Calculated properties

| formula | symmetry | case | functional | remark | energy of formation [eV] |
|---|---|---|---|---|---|
| Sr2AgCu3Sb4 | P-4m2 | neutral vacancy on the copper sublattice (V_Cu) (4-fold site), pure-element reservoirs, 30-atom supercell | optB88-vdW | doubtful: it includes the strain energy of another functional's geometry | 0.08 |
| Ti6CuAl | P-6m2 | neutral Ti vacancy (site 1 of 2), 24-atom cell, from the pure elements | DFT-PBEsol | - | 2.07 |
| Zr3Pd3NiAs4 | Pm | neutral nickel antisite on the zirconium site (Ni_Zr) (next to 5 As, 1 Ni and 4 Pd), pure-element reservoirs, 33-atom supercell | DFT-HSE06 | doubtful: it includes the strain energy of another functional's geometry | 3.57 |
| Sn3SiGe4 | Cm | neutral Ge vacancy (site 1 of 8), 48-atom cell, from the pure elements | DFT-HSE06 | doubtful: it includes the strain energy of another functional's geometry | 3.13 |
| Al3N2P | Cm | neutral N vacancy (site 1 of 4), 36-atom cell, from the pure elements | PBEsol+D3 | doubtful: it includes the strain energy of another functional's geometry | 4.47 |
| PtVMoSe6 | - | neutral molybdenum antisite on the selenium site (Mo_Se) (next to 2 Mo and 1 Pt) in a sheet, pure-element reservoirs, 27-atom supercell | PET-MAD-S 1.6 (machine-learned potential) | - | 3.44 |
| CuCo3Ni2S8 | R3m | neutral Cu-on-Ni antisite (6-fold site), 28-atom cell, from the pure elements | DFT (LDA) | doubtful: it includes the strain energy of another functional's geometry | 1.00 |
| NbPtGe | P-6m2 | neutral germanium antisite on the niobium site (Ge_Nb), pure-element reservoirs, 36-atom supercell | DFT-PBEsol | - | 1.44 |
| TaPd7 | C2/m | neutral vacancy on the palladium sublattice (V_Pd) (next to 8 Pd and 4 Ta), 32-atom host supercell, Pd-rich regime | DFT-PBEsol | - | 1.93 |
| TiPt3SSe7 | Cm | neutral vacancy on the platinum sublattice (V_Pt) (site 1 of 3), pure-element reservoirs, 24-atom supercell | DFT (LDA) | doubtful: it includes the strain energy of another functional's geometry | 2.94 |
| HfZrO2Se2 | Pmm2 | neutral Zr-on-Hf antisite, 24-atom cell, from the pure elements | rSCAN | doubtful: it includes the strain energy of another functional's geometry | 0.18 |
| In3Ga5As8 | Pm | neutral vacancy on the gallium sublattice (V_Ga) (site 5 of 5), pure-element reservoirs, 32-atom supercell | r²SCAN+rVV10 | doubtful | 3.44 |
| MgIn12Sn3 | P4/mmm | neutral vacancy on the indium sublattice (V_In) (site 2 of 5), pure-element reservoirs, 32-atom supercell | DFT-PBEsol | - | 0.52 |
| MnCu2TeO6 | R3 | neutral manganese antisite on the tellurium site (Mn_Te), pure-element reservoirs, 40-atom supercell | DFT (LDA) | doubtful: it includes the strain energy of another functional's geometry | -1.23 |
| SnGe2SiSe8 | P-4 | neutral tin antisite on the silicon site (Sn_Si), pure-element reservoirs, 48-atom supercell | DFT-r2SCAN | - | 0.37 |
| Pt3Cu2Al10 | I4/mmm | neutral aluminum antisite on the platinum site (Al_Pt) (site 1 of 2), pure-element reservoirs, 30-atom supercell | DFT-r2SCAN | doubtful | 3.09 |